First-principles data

formula, symmetry, method, result
monoclinic ordered BaPd3In0.5Al0.5, C2/m, r²SCAN, interband ε2 (0.5 eV) 44; interband ε2 (0.75 eV) 28; interband ε2 (1 eV) 18; interband ε2 (1.25 eV) 16; interband ε2 (1.5 eV) 17; interband ε2 (2 eV) 20
tetragonal Zr2ZnAl, I4/mmm, r²SCAN, interband ε2 (0.5 eV) 56; interband ε2 (0.75 eV) 51; interband ε2 (1 eV) 30; interband ε2 (1.25 eV) 21; interband ε2 (1.5 eV) 20; interband ε2 (2 eV) 16
rhombohedral ScHf3Zr3N8, R-3m, r²SCAN, interband ε2 (0.5 eV) 1.6; interband ε2 (0.75 eV) 0.40; interband ε2 (1 eV) 0.21; interband ε2 (1.25 eV) 0.31; interband ε2 (1.5 eV) 0.46; interband ε2 (2 eV) 2.8
hexagonal NbNi6Ge, P-6m2, r²SCAN, interband ε2 (3 eV) 22; interband ε2 (5 eV) 9.2
cubic CaLaMgGa, F-43m, r²SCAN, interband ε2 (3 eV) 5.7; interband ε2 (5 eV) 4.9
monoclinic AsP2, C2/m, r²SCAN+rVV10, interband ε2 (0.5 eV) 3.3; interband ε2 (0.75 eV) 3.2; interband ε2 (1 eV) 3.9; interband ε2 (1.25 eV) 4.1; interband ε2 (1.5 eV) 3.5; interband ε2 (2 eV) 4.2
hexagonal YCo6Sn6, P6/mmm, r²SCAN, interband ε2 (3 eV) 17; interband ε2 (5 eV) 12
CePt4In, F-43m, r²SCAN, interband ε2 (3 eV) 18; interband ε2 (5 eV) 9.6
monoclinic TiPd3In, C2/m, r²SCAN, interband ε2 (3 eV) 18; interband ε2 (5 eV) 7.5
tetragonal Ba2Pd4BiSb3, P-4m2, r²SCAN+rVV10, interband ε2 (3 eV) 8.4; interband ε2 (5 eV) 7.9
tetragonal Nb4Ru5In, P4/mmm, r²SCAN, interband ε2 (0.5 eV) 82; interband ε2 (0.75 eV) 50; interband ε2 (1 eV) 31; interband ε2 (1.25 eV) 25; interband ε2 (1.5 eV) 23; interband ε2 (2 eV) 30
CaPtSi, Pnma, r²SCAN, interband ε2 (3 eV) 10; interband ε2 (5 eV) 5.9
orthorhombic La2GaSb, Cmcm, r²SCAN+rVV10, interband ε2 (3 eV) 11; interband ε2 (5 eV) 9.0
hexagonal LaGa3, P63/mmc, r²SCAN, interband ε2 (0.5 eV) 40; interband ε2 (0.75 eV) 38; interband ε2 (1 eV) 43; interband ε2 (1.25 eV) 41; interband ε2 (1.5 eV) 48; interband ε2 (2 eV) 27
Mg3ZrPt4, Pmma, r²SCAN, interband ε2 (3 eV) 12; interband ε2 (5 eV) 6.9
tetragonal RhAg3Zn4, P4/mmm, r²SCAN, interband ε2 (3 eV) 8.0; interband ε2 (5 eV) 5.6
cubic Li2CdSn, F-43m, r²SCAN, interband ε2 (0.5 eV) 0.96; interband ε2 (0.75 eV) 2.1; interband ε2 (1 eV) 17; interband ε2 (1.25 eV) 26; interband ε2 (1.5 eV) 28; interband ε2 (2 eV) 23
cubic BiCu3Cr4O12, Im-3, r²SCAN+U, interband ε2 (0.5 eV) 14; interband ε2 (0.75 eV) 5.7; interband ε2 (1 eV) 4.6; interband ε2 (1.25 eV) 3.9; interband ε2 (1.5 eV) 2.2; interband ε2 (2 eV) 1.7
monoclinic Sr2Ag3Sn, Cm, r²SCAN, interband ε2 (0.5 eV) 38; interband ε2 (0.75 eV) 38; interband ε2 (1 eV) 31; interband ε2 (1.25 eV) 27; interband ε2 (1.5 eV) 24; interband ε2 (2 eV) 21
orthorhombic SrIr2Ga5, Immm, r²SCAN, interband ε2 (0.5 eV) 47; interband ε2 (0.75 eV) 43; interband ε2 (1 eV) 37; interband ε2 (1.25 eV) 24; interband ε2 (1.5 eV) 22; interband ε2 (2 eV) 17
hexagonal ordered Zr2In0.5Ga0.5C, P-6m2, r²SCAN, interband ε2 (3 eV) 12; interband ε2 (5 eV) 11
orthorhombic BaSn, Cmcm, r²SCAN, interband ε2 (0.5 eV) 14; interband ε2 (0.75 eV) 15; interband ε2 (1 eV) 5.8; interband ε2 (1.25 eV) 4.3; interband ε2 (1.5 eV) 6.3; interband ε2 (2 eV) 15
hexagonal Sr2Mg6Sn3, P-62m, r²SCAN, interband ε2 (0.5 eV) 23; interband ε2 (0.75 eV) 22; interband ε2 (1 eV) 9.4; interband ε2 (1.25 eV) 14; interband ε2 (1.5 eV) 23; interband ε2 (2 eV) 23
Gd2Co2Br, P-6m2, r²SCAN, interband ε2 (0.5 eV) 19; interband ε2 (0.75 eV) 11; interband ε2 (1 eV) 13; interband ε2 (1.25 eV) 12; interband ε2 (1.5 eV) 9.5; interband ε2 (2 eV) 13